DFT results

WSeTe, atomically thin sheet, -2% equibiaxial in-plane strain / PBE0@PBE (remark: doubtful) / electron affinity (EA): 3.29 eV
As2S3, sheet, on the lattice of As2Se3 / GGA-PBEsol / electron affinity (EA): 4.99 eV
GaSe, atomically thin sheet, +2% equibiaxial in-plane strain / HSE / electron affinity (EA): 3.69 eV
CdI₂, atomically thin sheet / SCAN / electron affinity (EA): 3.69 eV
TlI, atomically thin sheet / GGA-PBEsol / electron affinity (EA): 2.64 eV
WMoS₃Se, atomically thin sheet, -1.6% in-plane uniaxial strain perpendicular to the shortest lattice vector / DFT-LDA (remark: doubtful) / electron affinity (EA): 4.40 eV
CoIrCl6, sheet, +1.5% biaxial strain in its plane / TPSS / electron affinity (EA): 5.41 eV
CdTiCl₆, atomically thin sheet, +2.4% equibiaxial in-plane strain / RPBE / electron affinity (EA): 5.88 eV
Pt₃GeSe₄, atomically thin sheet / HSE06@PBE (remark: doubtful: the step to a band edge, which was taken from another method's bands, may not hold here) / electron affinity (EA): 5.26 eV
Ga₃Se₂S, atomically thin sheet / GGA-PBEsol / electron affinity (EA): 4.04 eV
MoSSe, atomically thin sheet / DFT-LDA / electron affinity (EA): 4.01 eV
CaSnO₂, atomically thin sheet / GGA-PBE / electron affinity (EA): 1.97 eV
Sb₂S₃, atomically thin sheet / r2SCAN+D4 / electron affinity (EA): 5.03 eV
CaZnCl₄, atomically thin sheet / PBE+D4 / electron affinity (EA): 3.91 eV
InS, atomically thin sheet, +3.2% in-plane uniaxial strain perpendicular to the shortest lattice vector / r²SCAN / electron affinity (EA): 4.56 eV
CaH₂O₂, atomically thin sheet / r²SCAN / electron affinity (EA): 0.75 eV
AlN, atomically thin sheet / PBEsol+D3(BJ) / electron affinity (EA): 2.43 eV
HgI₂, atomically thin sheet / GGA-PBEsol / electron affinity (EA): 4.70 eV
HfPtS2Se2, sheet, +0.8% biaxial strain in its plane / PBE0@PBE (remark: doubtful) / electron affinity (EA): 4.71 eV
BiSbSe₃, atomically thin sheet / DFT-LDA / electron affinity (EA): 5.23 eV
TlGaTe₂, atomically thin sheet / GGA-PBEsol (remark: doubtful) / electron affinity (EA): 4.07 eV
InSe, sheet / GGA-PBE / electron affinity (EA): 4.38 eV
WTiMoS₆, atomically thin sheet / optB86b-vdW / electron affinity (EA): 5.95 eV
SnGeSb₄S₈, atomically thin sheet / HSE06@PBE (remark: doubtful: the step to a band edge, which was taken from another method's bands, may not hold here) / electron affinity (EA): 5.80 eV
MoSeTe, sheet / r²SCAN (remark: doubtful) / electron affinity (EA): 3.63 eV
GaS, sheet / revTPSS / electron affinity (EA): 3.78 eV
MoS2, sheet / DFT-LDA / electron affinity (EA): 4.16 eV
GeS, atomically thin sheet / GGA-PBEsol / electron affinity (EA): 3.36 eV
Ga₄Te₂SeS, atomically thin sheet / GGA-PBEsol (remark: doubtful) / electron affinity (EA): 3.92 eV
Zr₂SnPtS₈, atomically thin sheet, at the lattice parameters of Zr₂SnPtSe₈ / HSE / electron affinity (EA): 5.37 eV
MoCl₃, atomically thin sheet / HSE06@PBE (remark: not the ground state) / electron affinity (EA): 4.20 eV
Sn₂S₃Se, atomically thin sheet / HSE06@PBE (remark: doubtful) / electron affinity (EA): 4.89 eV